Computed values

Q: What does r²SCAN+U shifted to the HSE06 gap give for Mg$_{2}$TiO$_{2}$(BO$_{3}$) (Pbam)?
A: The RI (long-wavelength limit) is 1.80, the ε$_{inf}$ is 3.23, the RI at 589 nm is 1.82, the double refraction at long wavelengths is 0.057, the birefringence at 589 nm is 0.066 and the V$_{d}$ is 41.

Q: What does r2SCAN give for LaRhAs (P6$_{3}$/mmc)?
A: The ρλ along the worst axis is 21.1 ×10⁻¹⁶ Ω m².